First-principles data

Formula & System & Method & Remark & Result \\
\hline
OH-terminated amorphous SiO$_2$ (4.1 OH nm⁻²) & MoCl5 adsorbed on a full inhibitor layer of benzotriazole (bound by benzotriazole + OH* → C6H4N3* + H2O; 2.1 per nm²), less one molecule per cell,, 1.45 nm² surface unit cell, gas-phase pressure of 10 Pa & transition-state theory on optB88-vdW//r2SCAN+rVV10 & not checked against measurements; one patch of a glass that a learned potential made; the reference layer relaxed to a lower form; the slab has a lower form; with estimated vibrations & lg θ$_{eq}$ for molecular adsorption at 400 °C, with no reactions considered -5.7 \\
clean W(110) & HfI4 adsorbed on a full inhibitor layer of ethanol (bound by EtOH → C2H5O* + ½ H2; 6.7 per nm²), less one molecule per cell,, 1.48 nm² surface unit cell, gas-phase pressure of 10 Pa & transition-state theory on rev-vdW-DF2//r2SCAN+rVV10 & not checked against measurements; the reference layer relaxed to a lower form; with estimated vibrations & lg θ$_{eq}$ for molecular adsorption at 250 °C, with no reactions considered -10.6 \\
amorphous Si$_3$N$_4$ with 4.3 NH$_2$ and 4.3 NH per 100 Å² of surface & tricarbonyl(2,3-dimethylbutadiene)ruthenium adsorbed on a full inhibitor layer of acetic acid (bound by AcOH + NH2* → C2H3O2* + NH3; 4.3 per nm²), less one molecule per cell,, 1.16 nm² surface unit cell, gas-phase pressure of 10 Pa & transition-state theory on HSE06-D3(BJ)//r2SCAN+rVV10 & not checked against measurements; one patch of a glass that a learned potential made; the slab has a lower form; with estimated vibrations & lg θ$_{eq}$ for molecular adsorption at 250 °C, with no reactions considered -7.5 \\
bare Ru(0001) & tricarbonyl(1,3-cyclohexadiene)ruthenium adsorbed on a full inhibitor layer of bis(dimethylamino)dimethylsilane (bound by SiMe2(NMe2)2 → SiC6H17N2* + ½ H2; 1.9 per nm²), less one molecule per cell,, 1.57 nm² cell, gas at 10 Pa & transition-state theory on optB88-vdW//r2SCAN+rVV10 & not checked against measurements; with estimated vibrations & lg θ$_{eq}$ for molecular adsorption at 250 °C, with no reactions considered 0.0 \\